First-principles data

Calculations on the reaction Ni* + Cl* + C2H6(g) → Ni(C2H5)* + HCl(g) at the added Ni atom (originally bonded to 4 Cl) on NiCl2(10-14) with one added NiCl2 unit (1.44 nm² cell) with RPBE//r²SCAN+rVV10 (remark: not checked against measurements; its electronic state is in doubt) yield a reaction energy of the ligand's uptake of 0.83 eV.

With HSE06-D3(BJ)//r²SCAN+rVV10, we obtain for the reaction Al(OH)* + F* + H2O(g) → Al(OH)2* + HF(g) at a top Al atom (originally bonded to 6 F) on (01-12) surface of α-AlF3 at its hexacoordinate site (1.92 nm² cell) (remark: not checked against measurements) a reaction energy of the ligand's uptake of 0.10 eV.